DFT results

We ran GGA-PBE on MgPt2In4 (space group P4/mmm) and found that its density is 9.93 g/cm³, its energy above competing phases is 87 meV/atom, its cohesive energy is 3.49 eV/atom and its states at Fermi level is 0.33 per eV per atom. We ran r2SCAN+rVV10 on TeI2 (tellurium(II) iodide) (space group C2/m, monoclinic) and found that its density is 5.38 g/cm³, its energy above competing phases is 75 meV/atom and its cohesive energy is 1.84 eV/atom. We ran r²SCAN on the vanadium gallium carbide V2GaC (space group P6_3/mmc, hexagonal) and found that its density is 6.48 g/cm³, its energy above competing phases is -59 meV/atom, its cohesive energy is 5.54 eV/atom and its states at Fermi level is 0.58 per eV per atom. Experimentally, it has a density of 6.39 g/cm³ (theoretical density from lattice parameters). We ran r²SCAN on CsBa2H2I3 (space group P4mm, tetragonal) and found that its density is 4.57 g/cm³ and its cohesive energy is 3.13 eV/atom. We ran r²SCAN on intermetallic Mn2VGa (space group Fm-3m, cubic) and found that its density is 6.91 g/cm³, its energy above competing phases is -42 meV/atom, its cohesive energy is 3.80 eV/atom and its states at Fermi level is 0.49 per eV per atom. We ran r2SCAN+D3 on NaNH2 (sodium azanide) (space group Pmmn, orthorhombic) and found that its density is 1.56 g/cm³ and its energy above competing phases is 6 meV/atom. In experiments on NaNH2 (orthorhombic, Fddd), the density is 1.39 g/cm³. We ran r²SCAN on K6MgO4 (space group P63mc) and found that its density is 2.64 g/cm³, its energy above competing phases is -16 meV/atom and its cohesive energy is 3.16 eV/atom. We ran r2SCAN+rVV10 on BaHSBr (space group R3m, rhombohedral) and found that its density is 3.47 g/cm³, its energy above competing phases is 60 meV/atom and its cohesive energy is 3.87 eV/atom. We ran r²SCAN on cubic double perovskite Ba2ScTaO6 and found that its density is 7.09 g/cm³, its energy above competing phases is -103 meV/atom and its cohesive energy is 6.81 eV/atom. When LiSi2As3 (space group Cc) is calculated with r²SCAN, the density is 3.73 g/cm³, the energy above competing phases is 32 meV/atom and the cohesive energy is 3.52 eV/atom. We ran GGA-PBEsol on intermetallic CaLu3Pd4 (space group Im-3m, cubic) and found that its density is 10.45 g/cm³ and its states at Fermi level is 0.50 per eV per atom. When the silver mercury sulfide Ag6HgS7 (space group R3, rhombohedral) is calculated with r²SCAN, the density is 5.73 g/cm³, the energy above competing phases is 81 meV/atom and the cohesive energy is 2.78 eV/atom.